When monoclinic In2Te (0 0 1) (#12) (film 12.4 angstroms in thickness) is calculated with mBEEF (remark: doubtful), the workfunction is 4.5 eV.
When a film with its surfaces parallel to the (101) planes of Au4LaY (thickness ≈ 10 Å, Pd substituted for the outermost Au) is calculated with PBEsol, the workfunction is 3.9 eV.
When tetragonal InRu4Sc5 (1 0 1) (#123) (film 9.4 angstroms in thickness) is calculated with r2SCAN+rVV10, the workfunction is 3.7 eV.
We ran HSE06 on the (100) surface of Ta8Pt (I4/mmm) (14.4 Å film) and found that its workfunction is 3.9 eV.
We ran r²SCAN on tetragonal CoNiZr4 (1 0 0) (#97) (film 9.5 angstroms in thickness) and found that its workfunction is 2.7 eV.
We ran PBEsol on monoclinic Ag4Au3Sn2 (0 0 1) (#12) (film 16.7 angstroms in thickness) and found that its workfunction is 4.7 eV.
We ran r2SCAN+SOC on tetragonal Ag2Au2BiSn (1 0 0) (#107) (film 8.3 angstroms in thickness) and found that its workfunction is 4.3 eV.
We ran PBEsol on a film with its surfaces parallel to the (110) planes of IrTaTi2 (thickness ≈ 9 Å, Ni substituted for the outermost Ir) and found that its workfunction is 4.2 eV.
When tetragonal Ba3Sr4 (1 0 1) (#139) (film 14.2 angstroms in thickness) is calculated with PBEsol, the workfunction is 2.5 eV.
When tetragonal AsCuPd6 (1 0 0) (#139) (film 6.1 angstroms in thickness) is calculated with HSE06, the workfunction is 5.0 eV.
We ran HSE06 on the (110) surface of Zr2TiNbN4 (P4mm) (11.1 Å film) and found that its workfunction is 2.4 eV.
When the (11-20) surface of Zr4GaPN2 (P-6m2) (5.0 Å film) is calculated with HSE06, the workfunction is 3.4 eV.
When monoclinic CSi5Sn2 (0 1 0) (#8) (film 9.6 angstroms in thickness) is calculated with r²SCAN, the workfunction is 4.9 eV.
When tetragonal Hf2Ni2Sn (1 0 0) (#136) (film 7.0 angstroms in thickness) is calculated with r2SCAN+rVV10, the workfunction is 4.0 eV.
When cubic CoGaGe (1 1 0) (#216) (film 7.9 angstroms in thickness) is calculated with LDA, the workfunction is 4.7 eV.
We ran OFR2 on orthorhombic C2Fe2La (0 1 0) (#70) (film 8.5 angstroms in thickness) and found that its workfunction is 3.2 eV.